DFT results

beta-silicon carbide, Hf-on-C substitution, neutral, Hf relaxed off the site, like an interstitial beside a vacancy
functional: PBEsol (partly with r2SCAN force constants) + T-matrix and Boltzmann transport
remark: the same calculation in r2SCAN missed its lab check; may not be converged in the phonon mesh; from a small supercell, whose images affect the defect strongly
defect density threshold for 10% suppression of κ_ph at T = 300 K: 1.4e+18 per cm³
defect density threshold for 50% suppression of κ_ph at T = 300 K: 2.1e+19 per cm³

beta-silicon nitride, Cr-on-Si substitution, neutral, 2 unpaired electrons, averaged over directions
functional: HSE06 (partly with r2SCAN force constants) + T-matrix and Boltzmann transport
remark: the same calculation in r2SCAN missed its lab check; leaves out scattering by the defect's spin or reorientation; this method makes the pure crystal's conductivity far too high; a defect's relative effect may be much too large
defect density threshold for 10% suppression of κ_ph at T = 300 K: 7.5e+18 per cm³
defect density threshold for 50% suppression of κ_ph at T = 300 K: 1.2e+20 per cm³

ZnInGaO4 (R3m), As on Ga's site, ordered model, charge +2, no free-carrier scattering, averaged over directions
functional: HSE06 (partly with r2SCAN force constants) + T-matrix and Boltzmann transport
remark: the same calculation in r2SCAN missed its lab check on dopants that give free carriers; the defect's scattering is probably a little low; the real, disordered material conducts heat much less well
defect density threshold for 10% suppression of κ_ph at T = 300 K: 9.3e+19 per cm³

wurtzite aluminum nitride (P63mc), As-on-Al substitution, charge -2, As relaxed off the site, no free-carrier scattering, averaged over directions
functional: HSE06 (partly with r2SCAN force constants) + T-matrix and Boltzmann transport
remark: the same calculation in r2SCAN missed its lab check on dopants that give free carriers; the defect's scattering is probably a little low; from a small supercell, whose images affect the defect strongly
defect density threshold for 10% suppression of κ_ph at T = 300 K: 1.8e+18 per cm³
defect density threshold for 50% suppression of κ_ph at T = 300 K: 2.5e+19 per cm³

α-gallium nitride, Cu in an interstitial position, charge +1, no free-carrier scattering, averaged over directions
functional: HSE06 (partly with r2SCAN force constants) + T-matrix and Boltzmann transport
remark: the same calculation in r2SCAN missed its lab check on dopants that give free carriers; the defect's scattering is probably a little low
defect density threshold for 10% suppression of κ_ph at T = 300 K: 5.3e+18 per cm³
defect density threshold for 50% suppression of κ_ph at T = 300 K: 8.3e+19 per cm³

argutite (germanium dioxide), C-on-O substitution, neutral, averaged over directions
functional: r2SCAN + T-matrix and Boltzmann transport
remark: this method missed its lab check; the change in the bonds probably reaches beyond the atoms calculated
defect density threshold for 10% suppression of κ_ph at T = 300 K: 6.8e+19 per cm³

B3 aluminum arsenide, Al vacancy, charge -3, no free-carrier scattering
functional: PBEsol (partly with r2SCAN force constants) + T-matrix and Boltzmann transport
remark: the same calculation in r2SCAN missed its lab check on dopants that give free carriers; the defect's scattering is probably a little low; the change in the bonds probably reaches beyond the atoms calculated; a lower structure may have been missed; this charge state may not be the stable one
defect density threshold for 10% suppression of κ_ph at T = 300 K: 2.5e+18 per cm³
defect density threshold for 50% suppression of κ_ph at T = 300 K: 3.8e+19 per cm³

cubic boron nitride, H in an interstitial position, charge -1, no free-carrier scattering
functional: PBEsol (partly with r2SCAN force constants) + T-matrix and Boltzmann transport
remark: the same calculation in r2SCAN missed its lab check on dopants that give free carriers; the defect's scattering is probably a little low
defect density threshold for 10% suppression of κ_ph at T = 300 K: 5.8e+18 per cm³
defect density threshold for 50% suppression of κ_ph at T = 300 K: 1e+20 per cm³